1. Sc6As2TeS3 (C2/m): DFT (r2SCAN) elastic tensor component C11 200 GPa, elastic tensor component C12 36.0 GPa, elastic tensor component C13 38.8 GPa, elastic tensor component C22 162 GPa, elastic tensor component C23 69.8 GPa, elastic tensor component C33 161 GPa
2. Au2AsTe (Cm): r2SCAN+rVV10 ωp 4.23 eV, √⟨v_F²⟩ 7.16 ×10⁵ m/s, interconnect figure of merit ρλ 21.5 ×10⁻¹⁶ Ω m², ħω_p,min 2.01 eV, ωp,max 5.61 eV, ρλ product along the best axis 12.6 ×10⁻¹⁶ Ω m²
3. BaIr2Zn3 (Cmcm): DFT (r2SCAN) zz component of the Ba electric-field-gradient tensor in its principal axis system -16.6 ×10²¹ V/m², Ba-site field-gradient asymmetry parameter 0.50, magnitude of CQ(Ba) 94.5 MHz, position of the highest-frequency peak in the barium NQR spectrum 49.2 MHz
4. CaMg2Cu4 (I4/mmm): DFT (r2SCAN) density 4.84 g/cm³